{"compound": "initially bare Ge(100), with buckled dimers (p(2×2)), then modified (added F: 6.3 per nm²)", "system": "recoil ejection of GeF from the surface, kick along the outward normal to the group GeF as a whole, which has 3 Ge-Ge bonds to the surface and whose Ge lies 1.64 Å below the highest atom, 1.28 nm² cell at 0 K", "method": "r2SCAN", "remark": "Bader's method divides the host's own bonds unreliably", "Bader charge of the kicked Ge (before the kick) [e]": 0.66, "mean Bader charge of the Ge bonded to it (before the kick) [e]": 0.20}